formula & symmetry & case & measured & theory & result \\
\hline
Zn$_2$Be$_2$STe$_3$ & Pmm2, no. 25 & - & - & HSE06 & a 4.013 Å; cell length b 4.041 Å; lattice parameter c 11.45 Å; ρ 5.041 g cm⁻³; average nearest-neighbor distance ⟨d$_{NN}$⟩ 2.430 Å; minimum first-shell distance around Te 2.443 Å \\
GaCuSi$_2$O$_6$ & R3, no. 146 & -1% biaxial strain in the (0001) plane & - & HSE06 & a 4.697 Å; lattice parameter c 13.75 Å; ρ 5.413 g cm⁻³; average nearest-neighbor distance ⟨d$_{NN}$⟩ 1.796 Å; minimum first-shell distance around Ga 1.933 Å; distance from gallium to the furthest atom in its first coordination sphere 2.132 Å \\
ordered SnTe$_{0.125}$S$_{0.875}$ & Cm, no. 8 & - & - & r2SCAN+rVV10 & a 9.143 Å; cell length b 8.029 Å; lattice parameter c 11.29 Å; ρ 5.214 g cm⁻³; average nearest-neighbor distance ⟨d$_{NN}$⟩ 2.649 Å; β angle of the conventional unit cell 90.14 ° \\
Ag2ZnSiS4 & Pc & at 3 GPa & Ag2ZnSiS4 (monoclinic, Pc) at ambient pressure: density 4.366 g/cm³ (calculated from X-ray cell) & HSE06 & a 6.366 Å; cell length b 6.490 Å; lattice parameter c 10.05 Å; ρ 4.492 g cm⁻³; average nearest-neighbor distance ⟨d$_{NN}$⟩ 2.236 Å; minimum first-shell distance around Zn 2.309 Å \\
PbSrGeSe$_4$ & Ama2, no. 40 & - & - & r2SCAN & a 10.48 Å; cell length b 10.47 Å; lattice parameter c 7.460 Å; ρ 5.545 g cm⁻³; average nearest-neighbor distance ⟨d$_{NN}$⟩ 2.547 Å; minimum first-shell distance around Se 2.364 Å \\
HgBa$_2$As$_2$ & Cmc2$_1$, no. 36 & -2.4% biaxial strain in the (001) plane & - & HSE06 & a 4.495 Å; cell length b 17.08 Å; lattice parameter c 8.316 Å; ρ 6.504 g cm⁻³; average nearest-neighbor distance ⟨d$_{NN}$⟩ 2.939 Å; minimum first-shell distance around Ba 3.196 Å \\
SnIn$_4$C$_2$Se & P$\bar{6}$m2, no. 187 & - & - & r2SCAN & a 3.585 Å; lattice parameter c 13.74 Å; ρ 7.395 g cm⁻³; average nearest-neighbor distance ⟨d$_{NN}$⟩ 2.559 Å \\
BaKSb & F$\bar{4}$3m, no. 216 & - & - & HSE06 & a 8.243 Å; ρ 3.536 g cm⁻³; average nearest-neighbor distance ⟨d$_{NN}$⟩ 3.569 Å \\